| crystal | system | method | remark | log10 of the rate constant of the reaction from the adsorbed state in s⁻¹ (250 °C) |
|---|---|---|---|---|
| amorphous SiO2 with 4.1×10¹⁴ OH/cm² | reaction O-[C4H12NSi]* + CoCp2 → O-Co(C5H5)* + [C4H12NSi]C5H5 (CoCp2 = bis(cyclopentadienyl)cobalt) at a full inhibitor layer of bis(dimethylamino)dimethylsilane (bound by SiMe2(NMe2)2 + H* → SiC4H12N* + C2H7N; 2.1 per nm²), less one molecule per cell,, 1.45 nm² slab cell, gas phase at 10 Pa | transition-state theory on optB88-vdW//r2SCAN+rVV10 | not checked against measurements; from a constrained structure, not a true saddle; one patch of a glass that a learned potential made; the reference layer relaxed to a lower form; the slab has a lower form; with estimated vibrations | -20.2 |
| bare W(110) slab | reaction Hf(MeCp)2Me(OMe) → Hf(MeCp)2(OMe)* + Me* (Hf(MeCp)2Me(OMe) = methoxo(methyl)bis(methylcyclopentadienyl)hafnium) at a full inhibitor layer of 3-hexyne (bound by hexyne → C6H9* + ½ H2; 3.4 per nm²), less one molecule per cell,, 1.48 nm² slab cell, gas phase at 10 Pa | transition-state theory on rev-vdW-DF2//r2SCAN+rVV10 | not checked against measurements; from a constrained structure, not a true saddle; with estimated vibrations | -9.3 |